Simulation summary

Ta2Co4AlAg intermetallic (Cmmm) | PET-OMat-S (machine-learned potential) | energy of mixing from TaCo2Ag and TaCo2Al in the P4/mmm structure -2.653 meV/atom